Computed values

the reaction Ru(C2H5)Cp(CO)2* → Ru(C2H5)Cp(CO)* + CO* on Ru(10-15) precovered with 4.1 C2H5 per nm² (1.69 nm² cell) was studied in optB88-vdW//rev-vdW-DF2 (remark: the same calculation in rev-vdW-DF2 missed its lab check on clean surfaces' barriers; any barrier to entering the layer is left out), where its energy of the activated complex relative to the reactant in the gas phase equals -1.73 eV.